First-principles data

| formula | symmetry | case | method | remark | result |
|---|---|---|---|---|---|
| tetragonal intermetallic TiNbRu2 | P4/mmm | - | PBE | - | mean density of states in a window of roughly ±0.2 eV centred on EF 0.746 states/eV per atom; mean carrier speed at the Fermi energy 3.547 10⁵ m/s |
| tetragonal intermetallic Mn2NiZn(110) surface | P4/mmm | t_film = 8.3 Å | PBE | - | mean density of states in a window of roughly ±0.2 eV centred on EF 0.572 states/eV per atom; spin polarization P close to the Fermi level -26.41 %; largest single-site spin moment (m_max) 3.750 Bohr magnetons |
| hexagonal intermetallic FePd(10-10) surface | P63/mmc | t_film = 7.0 Å | PBEsol | - | mean density of states in a window of roughly ±0.2 eV centred on EF 0.819 states/eV per atom; spin polarization P close to the Fermi level -64.79 %; largest single-site spin moment (m_max) 2.960 Bohr magnetons |
| orthorhombic PtTiSiGe(010) surface | Pmc21 | t_film = 6.5 Å | r2SCAN | - | mean density of states in a window of roughly ±0.2 eV centred on EF 0.518 states/eV per atom |
| tetragonal intermetallic RhNiAl2(110) surface | P4/mmm | t_film = 10.4 Å | PBEsol | - | mean density of states in a window of roughly ±0.2 eV centred on EF 0.467 states/eV per atom |
| orthorhombic titanium platinum silicide TiPtSi2(100) surface | Pmn21 | t_film = 4.0 Å | PBE | - | mean density of states in a window of roughly ±0.2 eV centred on EF 0.602 states/eV per atom |
| calcium magnesium silicide CaMgSi | - | (010) thin film, t ≈ 9 Å, outermost Mg atoms replaced with Pb | PBE | - | mean density of states in a window of roughly ±0.2 eV centred on EF 0.202 states/eV per atom |
| beryllium boride Be2B | - | (111) thin film, t ≈ 11 Å, outermost Be atoms replaced with Mn | RPBE | - | mean density of states in a window of roughly ±0.2 eV centred on EF 0.514 states/eV per atom; spin polarization P close to the Fermi level -52.67 %; largest single-site spin moment (m_max) 3.138 Bohr magnetons |
| FePt | R-3m | (11-20) surface, 5.4 Å film | PBEsol | - | mean density of states in a window of roughly ±0.2 eV centred on EF 0.949 states/eV per atom; spin polarization P close to the Fermi level -62.38 %; largest single-site spin moment (m_max) 3.065 Bohr magnetons |
| hcp Ag(0001) surface | P63/mmc | t_film = 7.1 Å | r2SCAN | - | mean density of states in a window of roughly ±0.2 eV centred on EF 0.283 states/eV per atom |
| rhombohedral cobalt copper silicide CoCuSi4 | R-3m | - | PBE | - | mean density of states in a window of roughly ±0.2 eV centred on EF 0.278 states/eV per atom |
| orthorhombic palladium nickel silicide PdNiSi2(010) surface | Pmmn | t_film = 4.9 Å | PBEsol | - | mean density of states in a window of roughly ±0.2 eV centred on EF 0.460 states/eV per atom |
| rhombohedral Sb | R-3m | - | PBE | doubtful | mean density of states in a window of roughly ±0.2 eV centred on EF 0.064 states/eV per atom |
| TiSi | - | (010) film, about 8 Å thick, with Hf for the outermost Ti | AM05 | - | mean density of states in a window of roughly ±0.2 eV centred on EF 0.731 states/eV per atom |
| half-Heusler BiPtLu | - | - | PBE | doubtful | mean density of states in a window of roughly ±0.2 eV centred on EF 0.050 states/eV per atom |
| orthorhombic barium aluminum silicide Ba3Al2Si2(010) surface | Immm | t_film = 10.2 Å | vdW-DF-cx | - | mean density of states in a window of roughly ±0.2 eV centred on EF 0.630 states/eV per atom |
| monoclinic tantalum niobium carbide TaNbC2(100) surface | C2/m | t_film = 6.3 Å | PBE | - | mean density of states in a window of roughly ±0.2 eV centred on EF 0.420 states/eV per atom |
| fcc Li(001) surface | - | t_film = 19.4 Å | SCAN | - | mean density of states in a window of roughly ±0.2 eV centred on EF 0.458 states/eV per atom |
| tetragonal intermetallic NaYAgIn(110) surface | P4mm | t_film = 7.7 Å | PBE | - | mean density of states in a window of roughly ±0.2 eV centred on EF 0.740 states/eV per atom |
| orthorhombic intermetallic MoW5(010) surface | Cmmm | t_film = 20.2 Å | PBE | - | mean density of states in a window of roughly ±0.2 eV centred on EF 0.577 states/eV per atom |
| orthorhombic Nb2CN(100) surface | Imm2 | t_film = 4.5 Å | r2SCAN | - | mean density of states in a window of roughly ±0.2 eV centred on EF 0.701 states/eV per atom |
| hexagonal intermetallic Cu3Sn(0001) surface | P63/mmc | t_film = 10.8 Å | WC | - | mean density of states in a window of roughly ±0.2 eV centred on EF 0.396 states/eV per atom |
| tetragonal intermetallic PdPb2(101) surface | I4/mcm | t_film = 6.7 Å | PBEsol | - | mean density of states in a window of roughly ±0.2 eV centred on EF 0.764 states/eV per atom |
| In | - | (111) thin film, t ≈ 8 Å, outermost In atoms replaced with Au | PBE | doubtful | mean density of states in a window of roughly ±0.2 eV centred on EF 0.459 states/eV per atom |